amorphous-phase InGaZnO4, O atom (bonded to 1 In, 1 Ga and 1 Zn; 2.84 Å from the defect) at an O vacancy holding one H (charge +1; as H on metal; the missing O was bonded to 2 In, 1 Ga and 1 Zn; nearest metals In at 2.0 Å, Zn at 2.1 Å, Ga at 2.2 Å, In at 2.8 Å and Zn at 3.2 Å)
functional: r2SCAN meta-GGA
remark: not checked against measurements; a learned potential made the glass; without the cell's charged background, about 0.2 eV higher per unit of positive charge; with the core hole its sign may differ
initial-state contribution to the O 1s binding energy shift from the average over O atoms in the defect-free film: -0.17 eV
initial-state O 1s core-level binding energy shift relative to the same atom in the defect-free structure: 0.08 eV